formula & method & minimum interfacial distance [Å] & interface dipole barrier [eV] \\
\hline
bcc Li(110)/rhombohedral MgCN2(01-12) interface, fit 2 & r2SCAN+rVV10 & 2.09 & 0.935 \\